First-principles data

* F-terminated amorphous HfO2 (6.7 F nm⁻²), F atom (bonded to 2 Hf of the surface) of reacted ClF3 (split into ClF2 (on Hf) and F (on Hf)), coverage 0.84 × 10¹⁴ cm⁻²: PBEsol ΔSCF on r2SCAN+rVV10 geometries (remark: its lab check passed, but had no case like this; one small patch, and a learned potential made the glass; the surface is metastable, as it has a lower form; other products may be lower) binding energy Eb of the fluorine 1s level with respect to the vacuum level of the surface without adsorbates (calibrated to one measured line) 689.97 eV